First-principles data

Calculations on the reaction Hf(NMe2)4 → HfC8H24N4(H)* (in which the surface's O-H bond parts, with what it took from the surface in brackets; Hf(NMe2)4 = tetrakis(dimethylamido)hafnium) at a full inhibitor layer of 1,2-ethanedithiol (bound by ethanedithiol + OH* → C2H5S2* + H2O; 3.3 per nm²) on amorphous HfO2 with 6.7×10¹⁴ OH/cm² (1.19 nm² supercell) with optB88-vdW//r2SCAN+rVV10 (remark: not checked against measurements; one patch of a glass that a learned potential made) yield an energy of the transition state with respect to the separated reactants of -0.54 eV and an activation barrier relative to the adsorbed state of 0.51 eV.